DFT results

Q: What does HSE give for an As dangling bond (backed by one As, one Ga and one In) with added NH2 near the interface of Al2O3 on As-terminated In0.5Ga0.5As(001) (1.3 Å from interface 2 on the In0.5Ga0.5As side, bottom As-terminated In0.5Ga0.5As(001) surface in contact with Al2O3) (remark: one site in one model; the passivant also bonds to other atoms; its depth differs with its charge)?
A: The net spin moment (charge state 0) is 0.00 μB.